Zr8NiPtAl2 in P422 / DFT-PBEsol / cell volume per atom: 20 Å3/atom
AlMgY4Zn2 in P4/mmm, superlattice with a 1 + 1 repeat / PET-OMAD-S (machine-learned potential) / cell volume per atom: 23 Å3/atom
B4NbW in R-3m, superlattice with a 2 + 2 repeat / DFT-r2SCAN / cell volume per atom: 9 Å3/atom
PSe2TeY4 in P2/m / MACE-MPA-0 (machine-learned potential) / cell volume per atom: 25 Å3/atom
Al2Co3Ni in P4/mmm / DFT-PBEsol / cell volume per atom: 11 Å3/atom
ZrSnSi2O8 in I-4, 1 + 1 superlattice / AM05 / cell volume per atom: 10 Å3/atom
Al2BrClSSe in Pm, superlattice with a 1 + 1 repeat / rev-vdW-DF2 / cell volume per atom: 25 Å3/atom
As2In2KNa in Cm, superlattice with a 1 + 1 repeat / DFT-r2SCAN / cell volume per atom: 29 Å3/atom
BaIrS2 in Cmcm / DFT-HSE06 / cell volume per atom: 25 Å3/atom
Cu3Si in Pmmn / DFT-PBEsol / cell volume per atom: 12 Å3/atom
Ir5Ta6W in Cmmm / DFT-PBEsol / cell volume per atom: 16 Å3/atom
AgCu2I4 in P-42m / GFN1-xTB (tight binding) / cell volume per atom: 33 Å3/atom
NaCuMnSe2 in P3m1 / DFT-PBEsol / cell volume per atom: 20 Å3/atom
Hg4SSe4TeZn2 in Cm, superlattice with a 1 + 1 repeat / SG4 / cell volume per atom: 27 Å3/atom
Au2CuNi2PdSn4 in P3m1, superlattice with a 2 + 2 repeat / DFT-r2SCAN / cell volume per atom: 18 Å3/atom
YNi2SiGe in Pma2, 2 + 2 superlattice / MACE-MPA-0 (machine-learned potential) / cell volume per atom: 16 Å3/atom